* adsorbed Rh(CO)2 on Al/Rh-terminated RhAl(110): rev-vdW-DF2 shortest Rh–Al bond length between adsorbate and surface 2.38 angstrom, minimum Rh-Rh bond length between adsorbate and surface 2.76 angstrom, shortest C–Rh bond length between adsorbate and surface 2.04 angstrom, Rh–C bond distance in the adsorbate 2.03 angstrom, C–O bond distance in the adsorbate 1.17 angstrom